Calculated properties

| formula | system | method | remark | result |
|---|---|---|---|---|
| Ir_2 cluster on α-cristobalite SiO2(101) with 4.9 single silanols per nm² | energetically preferred 3D or upright adsorption geometry | r²SCAN+rVV10 | - | shortest Ir-Ir distance within the cluster 2.24 Å; shortest distance to a surface O atom 2.18 Å; net Bader charge on the cluster 0.07 e; net Hirshfeld spin moment on the cluster 3.9 μB; adhesion energy against the free cluster frozen in this shape (positive if bound) 1.63 eV |
| Ir4/Cu(111) | energetically preferred 3D or upright adsorption geometry | r²SCAN+rVV10 | - | shortest Ir-Ir distance within the cluster 2.40 Å; shortest distance to a surface Cu atom 2.41 Å; net Bader charge on the cluster -0.60 e; net Hirshfeld spin moment on the cluster 2.7 μB; adhesion energy against the free cluster frozen in this shape (positive if bound) 8.84 eV |
| Ir3 cluster adsorbed on clean AlN(10-10) | energetically preferred 3D or upright adsorption geometry | r²SCAN+rVV10 | - | shortest Ir-Ir distance within the cluster 2.37 Å; shortest distance to a surface N atom 2.07 Å; net Bader charge on the cluster -0.60 e; net Hirshfeld spin moment on the cluster 2.8 μB; adhesion energy against the free cluster frozen in this shape (positive if bound) 6.75 eV |
| Ir_5 on O-terminated TiN(111), O filling every site of the next N layer | energetically preferred 3D or upright adsorption geometry | r²SCAN+rVV10 | an idealized termination | shortest Ir-Ir distance within the cluster 2.33 Å; shortest distance to a surface O atom 2.07 Å; net Bader charge on the cluster 0.84 e; net Hirshfeld spin moment on the cluster 3.2 μB; adhesion energy against the free cluster frozen in this shape (positive if bound) 4.27 eV |
| Ir_2 cluster on 1L-MoS2 | energetically preferred 3D or upright adsorption geometry | r²SCAN+rVV10 | - | shortest Ir-Ir distance within the cluster 2.30 Å; shortest distance to a surface S atom 2.29 Å; net Bader charge on the cluster 0.14 e; net Hirshfeld spin moment on the cluster 3.0 μB; adhesion energy against the free cluster frozen in this shape (positive if bound) 2.96 eV |
| Ir5 cluster adsorbed on clean RuO2(110) | most stable flat-lying geometry | DFT-PBEsol | the slab's magnetism may be an artefact | shortest Ir-Ir distance within the cluster 2.35 Å; shortest distance to a surface O atom 1.90 Å; net Bader charge on the cluster 1.48 e; net Hirshfeld spin moment on the cluster 0.0 μB; adhesion energy against the free cluster frozen in this shape (positive if bound) 11.43 eV |